Within r²SCAN+D3(BJ), tellurium disulfide (P-3m1, No. 164) is found to have a lattice parameter a of 3.789 Å, a c-axis lattice parameter of 5.869 Å, a density of 4.362 g/cc, an average nearest-neighbour interatomic distance of 2.677 Å, a minimum first-shell distance around Te of 2.677 Å and a maximum first-shell Te–neighbour separation r<sub>max</sub> of 2.677 Å.

FrNbN2 (Fd-3m) was studied in DFT (r2SCAN), where its lattice parameter a equals 8.924 Å, its density equals 6.429 g/cc and its average nearest-neighbour interatomic distance equals 2.374 Å.

Within DFT (r2SCAN), Al1 B1 Ga4 N6 (R3, No. 146) is found to have a lattice parameter a of 5.314 Å, a c-axis lattice parameter of 14.96 Å, a density of 5.456 g/cc, an average nearest-neighbour interatomic distance of 1.781 Å, a minimum first-shell distance around B of 1.645 Å and a maximum first-shell B–neighbour separation r<sub>max</sub> of 1.661 Å.

low quartz (silicon(IV) oxide) (under biaxial strain of -1% in the (0001) plane) was studied in DFT (r2SCAN), where its lattice parameter a equals 4.870 Å, its c-axis lattice parameter equals 5.430 Å, its density equals 2.683 g/cc, its average nearest-neighbour interatomic distance equals 1.611 Å, its minimum first-shell distance around O equals 1.611 Å and its maximum first-shell O–neighbour separation r<sub>max</sub> equals 1.616 Å. When unstrained SiO2 (quartz, P3121) is measured, the density is 2.6 g/cm³ (citrine variety). When unstrained SiO2 (α-quartz, P3221) is measured, a = 4.914, c = 5.405 Å.